First-principles data

At the HSEsol level, a 2D sheet of ordered Sn0.5Ge0.5Se2 shows a calculated energy band gap of 0.86 eV.